Compound & Space group & System & Theory & Remark & Minimum anti-site pair energy [eV] \\
\hline
NiCuAl & P$\bar{3}$m1, #164 & elements: metals & r2SCAN & - & -0.06 \\
Ag$_{2}$Ga$_{2}$Se$_{3}$S & C2, #5 & elements: metals & r2SCAN & - & 1.47 \\
OsSi$_{2}$ (osmium disilicide) & Cmce, #64 & - & r2SCAN+rVV10 & - & 4.32 \\
chalcopyrite cadmium silicon diarsenide & I$\bar{4}$2d, #122 & elements: metals & r2SCAN & - & 1.82 \\
Zr$_{3}$Al$_{2}$N & P4$_{1}$32, #213 & - & r2SCAN & - & 2.86 \\
Nb$_{2}$FeCo$_{3}$ & P6$_{3}$/mmc, #194 & - & r2SCAN & - & 0.23 \\
ZrNiAu & I4mm, #107 & elements: metals & r2SCAN & - & 0.27 \\
CaMg2N2 & P-3m1 & - & r2SCAN & - & 2.06 \\
Al$_{2}$CTe & I$\bar{4}$2d, #122 & - & r2SCAN & - & 5.72 \\
L21 ScNi$_{2}$Ga & - & - & r2SCAN & - & 1.54 \\
hexagonal MnNiGa & P6$_{3}$/mmc, #194 & - & r2SCAN & - & 1.14 \\
KSrP & Pnma & - & r2SCAN & - & 0.64 \\
Cr3Ni12Zn & P4/mmm & - & r2SCAN & - & 0.04 \\
AgZr$_3$N & Cmcm & - & r2SCAN & - & 2.89 \\
half-Heusler YPdSb & - & - & r2SCAN & another defect is cheaper & 6.74 \\
HfCoSi & Pnma, #62 & - & r2SCAN & - & 2.55 \\